Task: estimate the hybrid DFT (HSE06) result for LiCu3ZrTe4 in #215 (shear strain of +2.4% between the [001] and [110] directions).
Answer: theoretical energy gap 2.17 eV

Task: estimate the PBEsol+D3 result for CdClI in #2.
Answer: theoretical energy gap 2.67 eV

Task: estimate the PBE0@PBE result for Na3CaYS4 in #215 (constrained to the Na3CaYSe4 lattice).
Answer: theoretical energy gap 4.35 eV

Q: What does hybrid DFT (HSE06) give for Al7As3P4 in #160?
A: The theoretical energy gap is 1.92 eV.